YPd5Ag2 (I4/mmm) by r2SCAN meta-GGA → imaginary dielectric function ε2 (interband only) at 3 eV 14, imaginary dielectric function ε2 (interband only) at 5 eV 6.1
Rb3CrV2O8 (P-3m1) by r²SCAN+U → electron DOS mass mde 5.2 m₀, NC (300 K) 3e+20 cm^-3, energy separation to the next conduction band of the same spin 0.00 eV, hole effective mass mh* 4.1 m₀, mdh* 8.6 m₀, valence band effective density of states Nv at 300 K 6.4e+20 cm^-3
Rb2CrCl4 (Cmce) by HSE06 hybrid DFT → calculated direct band gap 2.96 eV
Ca3Pd2Ag4 (C2/m) by r2SCAN meta-GGA → small-sphere absorption in water over the 400–700 nm range 34 μm²/μm³, small-sphere absorption in water over the 700–1350 nm range 5.1 μm²/μm³